Computed values

Q: What does DFT (r2SCAN) give for trigonal WMoCuAl<sub>9</sub> (No. 149)?
A: The electronic DOS in a window of about ±0.4 eV centered on the Fermi energy is 0.453 states/eV per atom.

Q: What does DFT (r2SCAN) give for a neutral vacancy on the Th sublattice in trigonal AlPtTh (P31m) (cell size N<sub>atoms</sub> = 54)?
A: The electronic DOS in a window of about ±0.4 eV centered on the Fermi energy is 0.485 states/eV per atom.

Q: What does DFT (r2SCAN) give for a neutral H interstitial in CuTe2Se2 (P-1) (30-atom cell)?
A: The electronic DOS in a window of about ±0.4 eV centered on the Fermi energy is 0.387 states/eV per atom.

Task: estimate the r²SCAN+D3(BJ) result for P substituting for Te (next to 3 Hf) in Hf2TaSe4Te2 (P3m1) (1 in 8).
Answer: electronic DOS in a window of about ±0.4 eV centered on the Fermi energy 0.309 states/eV per atom